Ca3N8Ta3Ti [R-3m] by DFT-r2SCAN => imaginary part of the interband dielectric function at 0.5 eV 12, imaginary part of the interband dielectric function at 0.75 eV 2.3, imaginary part of the interband dielectric function at 1 eV 2.3, imaginary part of the interband dielectric function at 1.25 eV 0.37, imaginary part of the interband dielectric function at 1.5 eV 0.17, imaginary part of the interband dielectric function at 2 eV 0.54
MgAgZnAl [F-43m] by DFT-r2SCAN => imaginary part of the interband dielectric function at 0.5 eV 44, imaginary part of the interband dielectric function at 0.75 eV 43, imaginary part of the interband dielectric function at 1 eV 49, imaginary part of the interband dielectric function at 1.25 eV 54, imaginary part of the interband dielectric function at 1.5 eV 60, imaginary part of the interband dielectric function at 2 eV 25